Relaxed structures from a DFT study of the reaction Ru(Me-amd)2(CO)2* → Ru(CH3NC(CH3)NCH2)(Me-amd)(CO)2* + H* on Ru(10-15) precovered with 5.9 NH per nm²

They can include metastable forms and reference structures, such as a clean host or a free molecule. Learned potentials proposed many of the starting structures, and made any amorphous part.

A slab (H10N10Ru100), relaxed in rev-vdW-DF2 with the first 50 atoms held:
120
Lattice="14.2115 0 0 -6.4626 11.9131 0 0 0 25" pbc="T T F"
Ru 7.378 0.919 6
Ru 6.086 3.301 6
Ru 4.793 5.684 6
Ru 3.501 8.067 6
Ru 2.208 10.449 6
Ru 0.273 0.148 6.134
Ru -1.02 2.53 6.134
Ru -2.312 4.913 6.134
Ru -3.605 7.296 6.134
Ru -4.897 9.678 6.134
Ru 4.793 1.058 6.803
Ru 3.501 3.441 6.803
Ru 2.208 5.824 6.803
Ru 0.916 8.206 6.803
Ru -0.377 10.589 6.803
Ru 11.899 0.287 6.937
Ru 10.607 2.67 6.937
Ru 9.314 5.053 6.937
Ru 8.022 7.435 6.937
Ru 6.729 9.818 6.937
Ru 2.208 1.198 7.607
Ru 0.916 3.581 7.607
Ru -0.377 5.963 7.607
Ru -1.669 8.346 7.607
Ru -2.962 10.729 7.607
Ru 9.314 0.427 7.741
Ru 8.022 2.81 7.741
Ru 6.729 5.192 7.741
Ru 5.437 7.575 7.741
Ru 4.144 9.957 7.741
Ru -0.377 1.338 8.411
Ru -1.669 3.72 8.411
Ru -2.962 6.103 8.411
Ru -4.254 8.485 8.411
Ru -5.547 10.868 8.411
Ru 6.729 0.567 8.544
Ru 5.437 2.949 8.544
Ru 4.144 5.332 8.544
Ru 2.852 7.714 8.544
Ru 1.559 10.097 8.544
Ru 11.25 1.477 9.214
Ru 9.957 3.86 9.214
Ru 8.665 6.242 9.214
Ru 7.372 8.625 9.214
Ru 6.08 11.008 9.214
Ru 4.144 0.706 9.348
Ru 2.852 3.089 9.348
Ru 1.559 5.471 9.348
Ru 0.267 7.854 9.348
Ru -1.026 10.237 9.348
Ru 8.689 1.615 10.01
Ru 7.39 4.022 10.013
Ru 6.082 6.385 9.99
Ru 4.805 8.77 10.037
Ru 3.495 11.154 9.997
Ru 1.544 0.844 10.095
Ru 0.252 3.242 10.091
Ru -1.035 5.606 10.113
Ru -2.315 7.977 10.093
Ru -3.607 10.364 10.095
Ru 6.058 1.75 10.788
Ru 4.772 4.136 10.8
Ru 3.492 6.503 10.793
Ru 2.177 8.91 10.793
Ru 0.908 11.29 10.789
Ru 13.204 0.991 10.943
Ru 11.886 3.341 10.939
Ru 10.574 5.755 10.941
Ru 9.33 8.155 10.94
Ru 8.02 10.518 10.928
Ru 3.458 1.86 11.544
Ru 2.162 4.235 11.591
Ru 0.847 6.628 11.609
Ru -0.44 9.024 11.579
Ru -1.7 11.445 11.6
Ru 10.581 1.15 11.778
Ru 9.259 3.478 11.76
Ru 8.035 5.855 11.77
Ru 6.682 8.29 11.86
Ru 5.437 10.603 11.853
Ru -0.435 4.406 12.33
Ru -1.716 6.771 12.329
Ru 0.935 2.017 12.362
Ru 6.747 3.627 12.435
Ru -2.958 9.216 12.368
Ru 7.905 1.324 12.546
Ru 4.018 8.352 12.537
Ru 5.346 5.937 12.642
Ru 2.766 10.761 12.629
Ru -4.187 11.61 12.55
Ru 12.621 2.269 13.107
Ru 11.278 4.574 13.079
Ru 10.069 6.962 13.103
N 7.037 6.811 13.212
Ru 8.764 9.378 13.182
N 4.405 11.695 13.208
Ru 7.475 11.763 13.185
Ru 5.46 1.398 13.306
Ru 4.114 3.801 13.302
Ru 2.902 6.183 13.329
Ru 1.586 8.58 13.313
Ru 0.317 11.035 13.328
N 6.715 9.804 13.379
N 1.298 0.842 13.938
N -3.766 10.158 13.939
H 7.335 6.986 14.181
H 6.209 9.53 14.234
H 4.722 11.837 14.177
N 3.139 7.874 14.347
N 7.061 0.837 14.351
N 4.433 5.427 14.392
N 1.812 10.253 14.366
N 4.618 2.506 14.655
H 1.63 1.052 14.884
H -3.444 10.308 14.9
H 7.382 0.965 15.317
H 3.41 8.025 15.325
H 2.118 10.404 15.335
H 4.716 5.614 15.361
H 5.092 2.769 15.531
